r2SCAN+SOC predicts that holes in Cs2TeI6 [Fm-3m] (remark: The undoped crystal's own electrons and holes change the coefficient by 10 μV/K or more up to 10¹⁸ per cm³ at 900 K, and the second set's often at heavier doping and lower temperature too. Those values hang on the gap, and on giving electrons and holes the same relaxation time. r2SCAN usually makes a gap too narrow. HSE06 gives these bands a gap of 1.58 eV) has a thermoelectric power (TEP) at 300 K with doping of 1e+18 per cubic centimetre of 658 μV K⁻¹, a thermoelectric power (TEP) at 300 K with doping of 1e+19 per cubic centimetre of 460 μV K⁻¹, a thermoelectric power (TEP) at 300 K with doping of 1e+20 per cubic centimetre of 266 μV K⁻¹ and a thermoelectric power (TEP) at 300 K with doping of 1e+21 per cubic centimetre of 98 μV K⁻¹.
r2SCAN and HSE06 predicts that C₂GdKO₆ [C2/c] has a highest longitudinal-optic (LO) polar mode frequency of 1650 cm^-1.